isolated slab with 5 metal-atom layers built from bulk P42/nmc Hf₀.₅Zr₀.₅O₂ in the (101) orientation, Miller indices referred to a 3.6 × 3.6 × 5.2 Å cell, alternating Hf and Zr planes, 4 O adsorbed as peroxide per 45 Å² cell on each surface by r2SCAN+rVV10 (remark: not checked against measurements; the bare film is only metastable; it may have no barrier to the lower form; only metastable) => adsorption energy per O atom as peroxide, relative to the bare film and O₂ (negative if favorable) 0.453 eV, ΔIP vs. bare film (bulk VBM reference, mean of both surfaces) 0.29 eV
isolated slab with 6 metal-atom layers built from bulk P42/nmc ZrO₂ in the (110) orientation, indexed with a = 3.6 Å, b = 3.6 Å, c = 5.2 Å, 1 × (O → NH) per 26 Å² on each surface by one-shot HSE06 on r2SCAN+rVV10 orbitals and geometries (remark: not checked against measurements; the bare film is only metastable; it may have no barrier to the lower form; only metastable) => reaction energy ΔE per replacement of O with NH on the pristine film, consuming NH₃ and releasing H₂O (negative if favourable) 0.923 eV
isolated slab with 5 metal-atom layers built from bulk P42/nmc HfO₂ in the (101) orientation, indexing cell: 3.6 × 3.6 × 5.2 Å, surface substitution: 3 O by 2 N, substitutions per face: 1 per 45 Å² cell by LDA on r2SCAN+rVV10 geometries (remark: not checked against measurements; the bare film is only metastable; it may have no barrier to the lower form; only metastable) => reaction energy per 3 O replaced by 2 N in the bare film, consuming NH₃ and releasing H₂O (negative if favorable) 5.117 eV
6-cation-layer free-standing (0001) slab of hexagonal wurtzite ZnO (P63mc), 2×2 cell, 1 O²⁻ added on the positive face and 1 O²⁻ removed from the negative face per 36 Å² cell by PBEsol on r2SCAN+rVV10 geometries (remark: not checked against measurements; unsure, as the film's gap is nearly or fully closed in r2SCAN+rVV10; the bare film is only metastable) => per-pair energy of adding charges to the surfaces of the bare film (negative means energetically favourable) -0.929 eV